Relaxed structures from a DFT study of an ordered monolayer of the sulfonic acid C18H38O3S (R-SO3H → RSO3* + ½ H2, R = octadecyl) on bare RuAl(110)

They can include metastable forms, forms that only their symmetry keeps from distorting, and reference structures, such as a clean host or a free molecule. Many lattices were held, and may come from another functional. Learned potentials proposed many of the starting structures, and made any amorphous part.

A slab (8 Al, 18 C, 37 H, 3 O, 8 Ru and 1 S atoms), relaxed in rev-vdW-DF2 with the first 8 atoms held:
75
Lattice="-2.9768 4.2098 0 -2.9768 -4.2098 0 0 0 54" pbc="T T F"
Ru -2.977 -2.105 1
Al -4.465 0 1
Al -1.488 0 1
Ru -2.977 2.105 1
Al -1.488 -2.105 3.105
Ru -2.977 0 3.105
Ru 0 0 3.105
Al -1.488 2.105 3.105
Ru -2.948 -2.11 5.229
Al -4.454 -0.013 5.209
Al -1.498 0.014 5.194
Ru -3.002 2.112 5.225
Al -4.481 -2.046 7.269
Ru -2.939 -0.013 7.312
Ru -0.038 0.033 7.289
Al -4.435 2.041 7.486
O -0.279 0.189 9.548
O -4.337 2.186 9.458
O -2.763 -0.009 9.642
S -1.454 -0.62 9.949
H -2.432 2.366 11.425
C -1.326 -0.802 11.72
H -2.02 -1.623 11.969
H -5.227 -0.201 12.039
C -2.863 3.095 12.136
H -1.706 0.129 12.17
H -3.752 -2.425 13.313
H -3.317 1.558 13.586
C -2.793 2.535 13.558
C -4.337 -1.855 14.062
H -3.845 -0.864 14.133
H -3.346 3.192 14.257
H -5.202 0.939 15.152
H -1.761 0.647 15.322
C -1.279 1.641 15.411
C -2.826 -2.747 15.921
H -2.352 -1.753 16.047
H -1.874 2.196 16.162
H -3.686 0.008 16.97
H -0.239 -0.304 17.105
C -2.745 -3.519 17.237
C -4.293 0.511 17.748
H -3.827 1.506 17.894
H -3.35 -3.003 18.007
H -2.167 -0.951 18.781
H -4.671 -1.28 18.9
C -4.208 -0.283 19.05
C -2.779 -0.459 19.561
H -2.32 0.537 19.719
H -4.819 0.216 19.827
H -3.628 2.276 20.597
H -3.152 -2.262 20.698
C -2.694 -1.265 20.857
C -1.267 -1.44 21.373
H -0.809 -0.443 21.53
H -3.31 -0.775 21.636
H -2.123 1.293 22.436
H -4.624 0.972 22.515
C -4.167 1.97 22.672
C -2.744 1.798 23.201
H -2.285 2.797 23.349
H -1.811 -1.745 23.444
H -0.64 0.318 24.308
H -3.139 0.018 24.364
C -2.68 1.016 24.512
C -1.263 0.846 25.056
H -3.774 -2.367 25.186
H -3.306 1.523 25.271
H -5.103 -0.605 26.197
H -1.678 -0.904 26.253
C -1.21 0.09 26.385
C -5.742 -0.074 26.922
H -1.833 0.621 27.129
H -5.277 0.907 27.114
H -2.748 3.567 27.865

A slab (8 Al, 18 C, 37 H, 3 O, 8 Ru and 1 S atoms), relaxed in rev-vdW-DF2 with the first 8 atoms held:
75
Lattice="-2.9768 4.2098 0 -2.9768 -4.2098 0 0 0 54" pbc="T T F"
Ru -2.977 -2.105 1
Al -4.465 0 1
Al -1.488 0 1
Ru -2.977 2.105 1
Al -1.488 -2.105 3.105
Ru -2.977 0 3.105
Ru 0 0 3.105
Al -1.488 2.105 3.105
Ru -2.975 -2.099 5.205
Al -4.476 0 5.226
Al -1.478 0.001 5.234
Ru -2.979 2.1 5.213
Al -1.501 -2.04 7.282
Al -1.475 2.054 7.269
Ru -5.902 -0.002 7.401
Ru -3.026 0.007 7.365
O -5.698 -0.073 9.53
O -3.226 0.232 9.469
H -1.477 1.848 10.293
S -4.431 -0.011 10.352
C -4.161 -1.623 11.06
H -3.069 -1.684 11.189
O -4.513 0.971 11.408
H -1.841 0.213 12.094
H -3.003 2.469 12.234
C -1.919 2.356 12.377
C -1.603 0.947 12.889
H -3.493 -3.354 13.062
H -4.573 -1.099 13.115
H -2.232 -1.558 13.841
H -3.448 0.66 13.979
C -2.36 0.578 14.161
C -2.018 -0.829 14.648
H -0.927 -0.901 14.829
H -2.128 1.31 14.959
H -2.644 -3.371 15.575
H -3.858 -1.166 15.736
C -2.767 -1.239 15.913
C -2.422 -2.65 16.386
H -4.308 1.486 16.561
H -2.547 -0.516 16.723
H -3.048 3.22 17.313
H -1.281 1.217 17.479
C -3.166 -3.067 17.653
C -2.821 3.941 18.123
H -4.707 -0.345 18.293
H -2.944 -2.346 18.464
H -3.446 1.393 19.054
H -1.676 -0.606 19.224
C -0.585 -0.684 19.393
C -3.219 2.114 19.864
H -2.128 2.036 20.035
H -0.356 0.037 20.203
H -3.841 -0.433 20.799
H -2.076 -2.432 20.961
C -3.961 1.701 21.133
C -3.619 0.29 21.608
H -2.528 0.216 21.785
H -3.735 2.424 21.941
H -4.224 -2.255 22.56
H -5.457 -0.054 22.695
C -4.367 -0.12 22.875
C -4.013 -1.522 23.364
H -2.922 -1.583 23.545
H -4.153 0.612 23.678
H -1.607 0.143 24.322
H -2.872 2.318 24.453
C -1.78 2.273 24.634
C -1.402 0.877 25.125
H -3.287 -3.373 25.297
H -4.555 -1.201 25.436
H -3.231 0.519 26.259
C -2.138 0.468 26.399
H -1.886 -0.561 26.704
H -1.881 1.14 27.236

A slab (8 Al, 18 C, 37 H, 3 O, 8 Ru and 1 S atoms), relaxed in rev-vdW-DF2 with the first 8 atoms held:
75
Lattice="5.9535 0 0 0 4.2098 0 0 0 54" pbc="T T F"
Al 1.488 0 1
Al 4.465 0 1
Ru 0 2.105 1
Ru 2.977 2.105 1
Ru 0 0 3.105
Ru 2.977 0 3.105
Al 1.488 2.105 3.105
Al 4.465 2.105 3.105
Al 1.496 0.001 5.219
Al 4.457 0.002 5.189
Ru 0.013 2.106 5.224
Ru 2.964 2.106 5.222
Ru 2.998 0.01 7.33
Ru 5.939 0.012 7.3
Al 4.462 2.111 7.288
Al 1.495 2.093 7.394
O 1.468 2.173 9.334
O 0.188 0.007 9.554
O 2.735 4.199 9.716
S 1.442 3.525 9.941
H 5.6 1.831 11.335
C 1.273 3.213 11.691
H 5.085 3.45 11.813
H 2.081 2.502 11.934
C 5.836 2.666 12.02
H 1.483 4.169 12.2
H 3.95 1.023 13.128
C 5.732 2.198 13.474
H 0.472 1.352 13.647
H 3.639 2.649 13.758
C 4.313 1.776 13.857
H 0.116 3.005 14.157
H 2.372 0.108 14.952
C 4.206 1.213 15.275
H 4.856 0.322 15.368
H 2.13 1.736 15.601
C 2.778 0.841 15.678
H 4.606 1.955 15.995
H 0.838 3.374 16.77
C 2.677 0.261 17.089
H 3.322 3.575 17.166
H 0.603 0.791 17.421
C 1.249 4.104 17.496
H 3.088 0.992 17.815
H 5.264 2.426 18.584
C 1.15 3.523 18.907
H 1.798 2.628 18.982
H 5.03 4.048 19.247
C 5.677 3.152 19.315
H 1.56 0.043 19.633
H 3.739 1.465 20.404
C 5.58 2.561 20.722
H 0.271 1.664 20.789
C 4.153 2.194 21.131
H 3.508 3.091 21.059
H 0.041 3.286 21.451
H 2.209 0.522 22.233
C 4.056 1.611 22.541
H 4.699 0.712 22.612
H 1.987 2.149 22.888
C 2.629 1.25 22.957
H 4.475 2.338 23.265
H 0.709 3.76 24.088
C 2.543 0.668 24.368
H 3.192 3.983 24.436
H 0.468 1.185 24.715
C 1.123 0.296 24.797
H 2.962 1.398 25.089
H 5.158 2.807 25.944
C 1.047 3.947 26.219
H 1.716 3.069 26.298
H 4.91 0.218 26.63
C 5.583 3.554 26.636
H 1.447 0.488 26.925
H 5.562 3.121 27.649

A slab (20 Al, 36 C, 74 H, 6 O, 20 Ru and 2 S atoms), relaxed in rev-vdW-DF2 with the first 20 atoms held:
158
Lattice="2.9768 8.4196 0 -5.9535 4.2098 0 0 0 54" pbc="T T F"
Ru -2.977 2.105 1
Ru 0 2.105 1
Al -4.465 4.21 1
Al -1.488 4.21 1
Al 1.488 4.21 1
Ru -2.977 6.315 1
Ru 0 6.315 1
Al -1.488 8.42 1
Al 1.488 8.42 1
Ru -2.977 10.524 1
Ru 0 0 3.105
Al -1.488 2.105 3.105
Ru -2.977 4.21 3.105
Ru 0 4.21 3.105
Al -4.465 6.315 3.105
Al -1.488 6.315 3.105
Al 1.488 6.315 3.105
Ru -2.977 8.42 3.105
Ru 0 8.42 3.105
Al -1.488 10.524 3.105
Al -1.472 8.413 5.136
Ru -2.992 2.117 5.214
Ru -0.005 2.1 5.197
Al -4.456 4.208 5.209
Al 1.454 4.198 5.194
Ru -2.967 6.312 5.21
Ru 0.011 6.304 5.239
Al 1.488 8.411 5.162
Al -1.48 4.205 5.251
Ru -2.975 10.507 5.29
Ru -2.938 8.411 7.186
Ru -0.015 8.473 7.211
Ru -0.055 0.071 7.258
Al -1.514 2.136 7.309
Al -4.452 6.3 7.302
Al -1.455 6.306 7.328
Ru 0.037 4.141 7.393
Ru -2.99 4.203 7.363
Al 1.461 6.318 7.463
Al -1.492 10.59 7.478
O -1.483 6.447 9.247
O 1.806 6.509 9.432
O -1.736 10.239 9.398
O -2.758 4.381 9.675
O -0.27 4.357 9.725
S -1.508 5.123 9.968
S -3.007 10.1 10.197
H -5.055 4.481 10.509
O -3.24 8.755 10.673
H -0.44 7.393 11.093
H 2.198 8.781 11.101
C -5.714 4.23 11.359
C -2.738 11.148 11.61
C -1.597 5.665 11.671
H -2.627 6.051 11.749
H -4.735 6.866 11.812
C -0.578 6.766 11.989
H -1.759 10.805 11.989
H 0.395 6.305 12.22
H -1.494 4.767 12.302
H -3.509 10.858 12.342
H 0.004 9.411 12.42
H -0.388 2.535 12.529
C -5.215 4.904 12.639
C 0.664 2.217 12.664
H -4.169 4.587 12.816
H -2.052 8.044 12.897
C -1.043 7.663 13.139
H -4.243 8.928 13.277
C -0.103 8.848 13.37
H -5.791 4.513 13.503
H 0.91 8.479 13.618
H -2.533 3.131 13.75
H 0.106 4.61 14.019
C -4.746 6.963 13.989
C 1.154 4.269 14.121
H -3.698 6.625 14.114
H -1.139 7.078 14.075
H -1.6 10.147 14.245
C -0.579 9.789 14.477
C -2.636 2.57 14.701
H 2.217 6.76 14.728
H 0.645 2.293 14.827
H -1.62 2.21 14.953
H -2.037 5.262 15.132
H 0.605 6.635 15.443
C -4.237 8.993 15.445
H -0.669 9.221 15.424
H -4.126 3.907 15.526
C 1.653 6.304 15.567
H -3.188 8.655 15.556
C -3.126 3.515 15.798
H -0.305 0.397 16.12
C -2.179 4.685 16.067
H -1.18 4.29 16.338
H 1.159 4.325 16.286
H -1.53 7.356 16.549
H -3.267 2.942 16.736
H 1.063 8.687 16.844
H -3.653 6.041 16.889
C 2.2 6.849 16.883
C 2.117 8.372 16.97
H -2.701 10.738 17.008
C -2.667 5.624 17.171
H 0.145 2.488 17.506
C -1.699 6.768 17.472
H 1.641 6.402 17.728
H -0.713 6.349 17.753
H -1.044 9.434 17.967
H -2.835 5.039 18.097
H -1.462 2.355 18.237
C -0.315 0.521 18.277
H -3.171 8.122 18.301
C -0.406 2.043 18.359
H -5.214 4.419 18.402
C -2.185 7.701 18.581
H 0.602 4.585 18.916
C -1.218 8.844 18.889
H 2.11 8.496 19.129
H -0.233 8.425 19.173
H -3.572 3.105 19.392
H -2.356 7.112 19.504
H -1.004 4.443 19.646
C 0.144 2.609 19.666
H -2.701 10.184 19.716
C 0.052 4.13 19.764
H -4.754 6.506 19.783
C -1.712 9.773 19.997
C -0.757 10.925 20.309
H 1.056 6.668 20.353
H -0.402 2.157 20.518
H -2.743 2.096 20.585
H -3.095 5.158 20.841
H -1.879 9.181 20.919
H -5.226 3.826 21.144
C 0.603 4.681 21.078
H -0.549 6.513 21.08
C 0.507 6.201 21.195
H -4.293 8.583 21.187
C -4.238 3.416 21.428
C -3.292 4.57 21.76
H 1.476 8.762 21.805
H 0.063 4.215 21.925
H -2.311 4.163 22.076
H -2.644 7.245 22.289
H -1.431 11.232 22.341
H -4.801 5.918 22.516
C 1.057 6.743 22.515
H 2.115 6.439 22.616
C 0.942 8.262 22.632
H -0.112 8.584 22.589
C -3.831 5.502 22.846
C -2.871 6.642 23.184
H 0.521 6.263 23.355
H -1.915 6.253 23.572
H 1.37 8.634 23.576
H -4.044 4.913 23.756
H -3.292 7.32 23.943

A slab (20 Al, 36 C, 74 H, 6 O, 20 Ru and 2 S atoms), relaxed in rev-vdW-DF2 with the first 20 atoms held:
158
Lattice="-8.9303 8.4196 0 -2.9768 -4.2098 0 0 0 54" pbc="T T F"
Ru -2.977 -2.105 1
Al -4.465 0 1
Al -1.488 0 1
Ru -8.93 2.105 1
Ru -5.954 2.105 1
Ru -2.977 2.105 1
Al -10.419 4.21 1
Al -7.442 4.21 1
Al -4.465 4.21 1
Ru -8.93 6.315 1
Al -4.465 -2.105 3.105
Al -1.488 -2.105 3.105
Ru -5.954 0 3.105
Ru -2.977 0 3.105
Ru 0 0 3.105
Al -7.442 2.105 3.105
Al -4.465 2.105 3.105
Ru -8.93 4.21 3.105
Ru -5.954 4.21 3.105
Al -7.442 6.315 3.105
Ru -2.971 -2.09 5.204
Al -7.415 0.01 5.187
Al -4.49 -0.015 5.219
Al -1.465 0.005 5.216
Ru -8.945 2.105 5.225
Ru -5.933 2.112 5.233
Ru -3.008 2.084 5.228
Al -10.425 4.22 5.226
Al -7.46 4.201 5.167
Ru -8.907 6.314 5.222
Ru -5.973 4.189 7.213
Al -4.48 -2.13 7.275
Ru -2.992 -0.024 7.308
Al -7.444 2.068 7.308
Ru -8.911 4.195 7.317
Al -10.383 6.355 7.282
Ru -2.944 -4.151 7.363
Ru -5.961 -0.019 7.354
Al -7.459 6.289 7.419
Al -4.479 2.134 7.504
O -7.447 6.309 9.373
O -3.097 0.05 9.488
O -4.576 2.02 9.571
O -9.09 4.153 9.597
O -5.572 -0.23 9.672
O -11.574 4.24 9.78
S -4.388 0.6 9.985
S -10.339 3.461 9.993
H -8.36 1.95 11.2
H -3.02 -1.211 11.397
H -6.792 5.166 11.57
C -10.134 3.075 11.734
C -4.146 0.59 11.756
H -3.392 1.379 11.92
C -9.216 1.856 11.893
H -8.166 7.113 12.144
C -3.633 -0.782 12.207
H -5.093 0.901 12.226
H -9.715 3.986 12.19
H -4.481 -1.474 12.352
H -7.259 0.197 12.624
H -10.373 6.156 12.809
H -2.023 0.096 13.346
C -8.682 1.678 13.316
H -5.695 3.723 13.427
C -2.772 -0.711 13.469
C -4.964 4.556 13.484
H -7.997 2.514 13.556
C -2.038 -2.029 13.714
H -2.773 -2.854 13.809
H -5.822 -1.324 14.13
H -6.528 5.948 14.054
H -8.667 4.906 14.228
H -3.379 -0.438 14.354
C -7.15 0.253 14.791
H -6.387 1.057 14.807
H -9.334 7.243 14.848
C -10.056 6.406 14.937
H -4.244 2.31 15.043
C -3.483 3.115 15.006
C -9.291 5.097 15.124
H -10.01 4.254 15.174
H -4.253 -2.686 15.59
H -7.821 0.462 15.647
H -7.025 3.563 15.668
H -1.723 -1.801 15.845
H -4.862 -0.319 16.24
C -5.605 -1.141 16.275
H -7.677 5.911 16.316
C -8.406 5.077 16.369
H -2.638 0.918 16.537
C -1.898 1.741 16.48
H -8.388 2.926 16.594
C -7.658 3.759 16.557
H -11.553 4.402 17.031
H -5.44 2.179 17.133
H -6.24 -0.929 17.157
H -9.027 5.279 17.263
C -3.993 -2.492 17.73
H -3.261 -1.661 17.676
C -6.792 3.727 17.814
H -6.048 4.549 17.77
C -3.243 -3.811 17.925
H -0.997 -0.433 17.981
C -6.067 2.398 18.019
H -6.811 1.578 18.068
H -9.917 3.062 18.478
H -4.613 -2.285 18.624
H -3.85 0.82 18.598
H -7.422 3.942 18.699
H -10.559 5.421 19.116
H -4.457 3.192 19.228
C -11.289 4.589 19.172
C -5.2 2.37 19.276
C -10.54 3.271 19.37
H -8.294 6.649 19.426
H -5.215 0.222 19.545
C -4.472 1.043 19.486
H -8.299 1.707 19.952
H -2.978 -3.623 20.066
H -2.239 -0.517 20.064
H -5.829 2.59 20.161
C -9.66 3.255 20.621
H -8.921 4.079 20.56
C -3.598 1.027 20.739
H -2.859 1.851 20.68
C -8.927 1.93 20.837
H -6.691 5.318 20.892
H -3.601 -1.12 21.011
C -2.863 -0.296 20.953
H -6.72 0.34 21.437
H -10.283 3.477 21.509
H -9.578 6.551 21.523
H -4.223 1.249 21.625
H -7.308 2.727 22.033
H -1.245 0.511 22.142
C -8.058 1.913 22.095
C -1.986 -0.31 22.205
C -7.342 0.581 22.322
C -1.257 -1.636 22.418
H -5.116 3.979 22.392
H -2.001 -2.454 22.497
H -5.103 -1.006 22.914
H -8.684 2.148 22.977
H -7.957 5.181 22.977
H -2.61 -0.086 23.093
H -5.727 1.387 23.51
C -6.466 0.566 23.575
H -8.546 7.586 23.572
C -9.29 6.77 23.656
C -5.741 -0.765 23.78
H -3.483 2.617 23.899
C -8.571 5.436 23.857
H -9.294 4.615 24
H -7.092 0.791 24.459
H -9.898 7.005 24.549
H -5.1 -0.747 24.676
H -7.909 5.456 24.736

A slab (20 Al, 36 C, 74 H, 6 O, 20 Ru and 2 S atoms), relaxed in rev-vdW-DF2 with the first 20 atoms held:
158
Lattice="-8.9303 8.4196 0 -2.9768 -4.2098 0 0 0 54" pbc="T T F"
Ru -2.977 -2.105 1
Al -4.465 0 1
Al -1.488 0 1
Ru -8.93 2.105 1
Ru -5.954 2.105 1
Ru -2.977 2.105 1
Al -10.419 4.21 1
Al -7.442 4.21 1
Al -4.465 4.21 1
Ru -8.93 6.315 1
Al -4.465 -2.105 3.105
Al -1.488 -2.105 3.105
Ru -5.954 0 3.105
Ru -2.977 0 3.105
Ru 0 0 3.105
Al -7.442 2.105 3.105
Al -4.465 2.105 3.105
Ru -8.93 4.21 3.105
Ru -5.954 4.21 3.105
Al -7.442 6.315 3.105
Ru -2.982 -2.108 5.197
Al -7.422 0.005 5.155
Al -4.458 -0.003 5.206
Al -1.502 -0.005 5.23
Ru -5.96 2.118 5.225
Ru -2.989 2.092 5.199
Al -10.423 4.217 5.209
Al -7.459 4.219 5.178
Ru -8.911 6.328 5.233
Ru -8.927 2.107 5.29
Ru -5.903 4.179 7.208
Al -4.468 -2.072 7.258
Al -1.507 -2.12 7.275
Ru -5.987 -0.029 7.264
Ru -0.034 0.013 7.347
Al -4.46 2.056 7.335
Ru -8.918 4.251 7.296
Ru -2.966 0 7.409
Al -7.387 2.117 7.484
Al -7.45 6.319 7.489
O -7.062 6.117 9.436
O -0.193 -0.07 9.499
O -7.589 2.071 9.477
O -2.686 0.051 9.557
O -8.963 4.121 9.613
H -4.251 -1.741 9.971
S -8.876 2.694 9.955
S -1.41 0.156 10.343
C -4.265 -2.363 10.885
H -3.266 -2.277 11.344
H -3.38 2.183 11.335
H -5.17 0.18 11.386
O -1.427 -0.713 11.505
C -8.859 2.432 11.715
C -5.375 -1.928 11.834
H -8.753 1.337 11.788
H -8.023 6.999 11.881
H -9.979 5.081 11.994
H -7.916 2.891 12.058
C -5.148 -0.48 12.276
C -10.082 2.959 12.468
H -4.129 -0.387 12.7
H -2.415 1.614 12.715
H -5.945 2.107 12.847
H -7.192 -0.095 12.881
C -9.959 4.426 12.884
C -6.171 0.006 13.301
H -3.109 -3.665 13.395
H -8.968 4.581 13.357
H -7.204 6.545 13.376
H -1.842 -1.459 13.537
C -5.935 1.45 13.74
C -11.047 4.848 13.874
H -6.146 -0.655 14.191
H -4.915 1.541 14.161
H -6.779 4.053 14.258
C -1.914 -2.149 14.393
H -7.978 1.821 14.37
H -11.061 4.138 14.727
H -3.998 -1.765 14.841
C -6.952 1.954 14.765
H -2.785 0.433 14.866
H -9.867 6.333 14.912
C -6.749 3.415 15.166
C -3.012 -1.664 15.337
H -5.734 3.544 15.588
H -6.902 1.317 15.67
H -8.803 3.793 15.742
H -7.62 6.018 15.677
C -2.806 -0.212 15.768
H -3.06 -2.313 16.233
H -1.805 -0.107 16.23
H -3.662 2.399 16.244
C -7.789 3.917 16.169
H -4.87 0.186 16.286
C -7.588 5.375 16.58
C -3.866 0.302 16.738
H -6.574 5.503 17.006
C -3.655 1.758 17.149
H -7.763 3.276 17.072
H -8.479 7.965 17.073
H -9.644 5.726 17.165
H -3.872 -0.335 17.645
H -7.489 0.156 17.647
H -2.644 1.873 17.586
C -8.63 5.869 17.585
H -5.71 2.147 17.71
C -8.445 7.333 17.983
C -4.698 2.268 18.142
H -10.41 3.265 18.409
H -3.359 -2.702 18.489
H -1.573 -0.721 18.55
H -8.589 5.235 18.493
C -4.489 3.724 18.551
C -0.561 -0.592 18.981
H -6.451 -0.365 18.977
H -4.682 1.628 19.047
H -8.344 2.115 19.046
H -6.541 4.097 19.132
C -3.343 -3.343 19.394
C -5.527 4.228 19.554
H -2.333 -3.217 19.83
H -4.197 -0.745 19.888
H -2.424 1.247 19.948
H -9.467 7.186 19.885
C -8.304 1.479 19.953
C -4.391 -2.84 20.386
H -7.285 1.612 20.366
H -5.496 3.594 20.463
H -9.152 4.075 20.467
H -7.374 6.065 20.547
C -4.185 -1.382 20.794
C -9.334 1.979 20.966
H -3.174 -1.262 21.228
H -6.236 -0.951 21.341
H -1.401 0.729 21.291
H -4.968 1.229 21.323
C -9.125 3.437 21.374
C -5.226 -0.866 21.787
H -8.109 3.557 21.797
H -9.994 6.033 21.842
H -6.325 5.547 21.868
H -11.175 3.813 21.963
C -4.985 0.581 22.219
C -10.158 3.948 22.379
H -5.237 -1.516 22.683
H -3.977 0.664 22.668
H -7.043 1.05 22.769
C -9.958 5.414 22.759
C -6.032 1.095 23.206
H -8.941 5.548 23.172
H -10.12 3.323 23.293
H -3.086 -2.618 23.37
H -5.839 2.14 23.497
C -2.062 -2.496 23.761
H -1.917 -1.428 23.99
H -6.041 0.486 24.125
H -10.933 5.367 24.71
